Q: What does r2SCAN give for an O atom (bonded to 4 In; 3.03 Å from the defect) at an O vacancy (charge 0; the missing O was bonded to 2 In and 1 Zn; nearest metals Zn at 1.7 Å, In at 2.1 Å, In at 2.5 Å, Zn at 2.7 Å and In at 3.0 Å) in a-InZnO (In:Zn = 5:1) (remark: not checked against measurements; a learned potential made the glass; it may ionize in a larger cell; with the core hole its sign may differ)?
A: The initial-state O 1s binding-energy shift (relative to its element's mean in the defect-free film) is -0.21 eV and the initial-state O 1s binding-energy shift (relative to the same atom without the defect) is 0.05 eV.

Q: What does r2SCAN give for Cu substituting for Ga, with H added, near the a-SiO₂/a-InGaZnO₄ interface (depth in a-InGaZnO₄ = 2.8 Å, relative to interface 1) (remark: one site in one model; includes a wider rearrangement of the stack; not checked against measurements)?
A: The binding energy (positive if bound) relative to interstitial H 6.0 Å into the amorphous InGaZnO4 (Fermi level at mid-gap of amorphous InGaZnO4) is 0.30 eV and the binding energy (positive if bound) relative to interstitial H 6.0 Å into the amorphous InGaZnO4 (Fermi level at the CBM of amorphous InGaZnO4) is 0.30 eV.

Task: estimate the DD-PBE0 on HSE06 geometries result for Zr on La's site next to a vacancy of O in hexagonal La2O3 in P-3m1 (charge 0, spin 1/2, on the O site with 4 La at a mean 2.39 Å, about Cs symmetry, nucleus: La with 7 O at 2.36 to 2.69 Å, 5.85 Å from the atom with the most spin) (remark: this charge is never the stable one).
Answer: net spin on the atom (in its Voronoi cell) 0.011 electrons

Q: What does HSE06-D3(BJ)//r2SCAN+rVV10 give for the etch step Br2(g) → 2 Br (each on 1 Cu), with the surface's Cu-Cu formed, and Cu-Cu and Cu-Cu parted (Br2 breaking its Br-Br bond) on bare Cu2O(111) (1.24 nm² cell) (remark: the surface is metastable, as it has a lower form)?
A: The calculated gap of the thin slab with its surface states (before the step) is 2.05 eV, the highest occupied level of the slab (before the step, relative to vacuum) is -5.84 eV and the lowest unoccupied level of the slab (before the step, relative to vacuum) is -3.79 eV.